r2SCAN meta-GGA predicts that the rhombohedral Al2BaO7Sb2 (0001) surface [R32] (terminated by half a layer of Ba, with 3 O beneath) has a surface energy σ of 0.7 J/m^2.
r2SCAN meta-GGA predicts that the hexagonal erbium(III) hydroxide (10-10) surface [P6_3/m] (O-terminated, with 2 H beneath) (remark: 4f levels left out) has a theoretical surface electronic gap of 4.37 eV.